Computed values

Within AK13, Cu2CaSrF8 [I-4, #82] is found to have a largest spin moment on one atom of 0.761 μB.
A cadmium-for-gallium substitution (site 2 of 2) in Al3Ga4Sb7 [R3, #146] (1/8 substitution) was studied in DFT (r2SCAN), where its theoretical widest gap near the Fermi level equals 0.898 eV and its theoretical gap between filled and empty levels equals 0.000 eV.
ordered Ru2Si2.25Ge0.75 [C2, #5] was studied in DFT (r2SCAN) (remark: doubtful: the cells may differ in a second way, such as a distortion that only some of them made, so their differences needn't come from the stated change), where its electron effective mass equals 1.85 m_e.
InNi2Np2 (100) [P4/mbm, #127] (film 3.5 angstroms in thickness) was studied in DFT (r2SCAN) (remark: not the ground state; doubtful: it includes the strain energy of another functional's geometry), where its surface energy equals 1.2 J/m2.